According to RPBE//rev-vdW-DF2, SiClF2* → SiF2* + Cl* on Ni/Si-terminated NiSi(111) (remark: not checked against measurements) has a reaction energy (each species adsorbed separately) of -0.42 eV.